Calculated properties

ZrNbAl4 (F-43m) (+0.5% biaxial strain parallel to (001)) was studied in optB86b-vdW, where its volume equals 16.8 Å^3/atom.

Within r2SCAN meta-GGA, Ba2SeS2 (C2/m) is found to have a m_h* (harmonic average over directions) of 0.917 m₀, a G_VRH of 17.21 GPa, a VRH-averaged elastic modulus E of 45.41 GPa, a highest Γ-point phonon frequency of the simulation cell of 243.7 cm⁻¹, a VRH Poisson's ratio of 0.320 and a polycrystalline longitudinal elastic wave velocity v_l of 3.827 km/s.